DFT results

According to PBEsol on HSE06 geometries, the hydrogen–oxygen complex (H$_{i}$–O$_{i}$) in monoclinic zirconium dioxide (charge 0, spin 1/2, about C1 symmetry, nucleus: Zr with 8 O at 2.06 to 2.36 Å, 4.26 Å from the atom with the most spin) (remark: this charge is never the stable one; the isotropic part lacks core polarization) has a b(⁹¹Zr) (axial hf coupling, A∥ = a + 2b) of -2.43 MHz.

According to PBEsol on HSE06 geometries, lanthanum replacing zirconium (La$_{Zr}$) in ordered Hf$_{0.5}$Zr$_{0.5}$O$_{2}$ in Pc, No. 7 (polar orthorhombic phase, Hf and Zr in alternate (001) planes, charge +2, spin 3/2, about C1 symmetry, nucleus: Zr with 7 O at 2.01 to 2.26 Å, 2.2 Å from the atom with the most spin) (remark: a lower, rearranged state exists; the ground state is unsure; the defect's images may have set the spin's place; the isotropic part lacks core polarization) has a b(⁹¹Zr) (axial hf coupling, A∥ = a + 2b) of 0.16 MHz.